1. a-InGaZnO4 (low density, 4.75 g/cc), O atom (bonded to 3 In and 1 Zn; 3.64 Å from the defect) at interstitial H (charge -1; as a hydroxyl; nearest metals Zn at 2.3 Å, In at 2.6 Å, In at 2.7 Å, In at 2.8 Å and Ga at 2.9 Å): r²SCAN (remark: such values missed their lab check; a learned potential made the glass; metals trap two of the electrons, and in HSE06 such forms are almost never as stable as charge +1; includes a lasting rearrangement of the glass; the sign means little, as η is near 1) quadrupole coupling C_Q of ¹⁷O 1.85 MHz, field-gradient asymmetry η 0.92